Simulation summary

Q: What does DFT-LDA give for B2 TiRu (+3% uniaxial deformation along [001])?
A: The lowest optical phonon frequency at Γ (imaginary shown as negative) is 218.7 1/cm.

Q: What does DFT (PBEsol) give for MgGeN₂ in P3m1?
A: The lowest optical phonon frequency at Γ (imaginary shown as negative) is 153.9 1/cm.

Q: What does DFT-LDA give for GaBN₂ in P6̄m2?
A: The lowest optical phonon frequency at Γ (imaginary shown as negative) is -231.8 1/cm.

Q: What does PET-OMat-S (machine-learned potential) give for RuPtIr₄Si₆ in I4̄2m (remark: doubtful: it relaxed to a cell whose proportions differ from the given one's by over 8%)?
A: The lowest optical phonon frequency at Γ (imaginary shown as negative) is -33.38 1/cm.